- NH2-terminated α-cristobalite SiO2(101) (4.9 NH2/nm²), band of the antisymmetric N-H stretch of NH2 bonded to Si (2 modes per cell) at the reacting site after the step N-H* + HfCl4 → N-HfCl3* + HCl, 1.6 nm² surface cell: DFT (PBEsol) (remark: such values missed their lab check in r2SCAN+rVV10; one of several forms of this termination; the product may have lower forms) intensity-weighted centroid of the harmonic frequencies 3476 1/cm